Simulation summary

- tetragonal VNb2Rh3 (space group P4/mmm): SevenNet-l3i5 (machine-learned potential) Voigt–Reuss–Hill shear modulus 54.18 GPa, E_VRH 150.7 GPa, C11 318.9 GPa, C12 159.8 GPa, C13 205.2 GPa, C33 285.2 GPa
- trigonal Cs2ThBr6 (space group P-3m1): GGA-PBEsol Voigt–Reuss–Hill shear modulus 5.24 GPa, E_VRH 13.67 GPa, C11 22.97 GPa, C12 8.30 GPa, C13 6.33 GPa, C33 18.25 GPa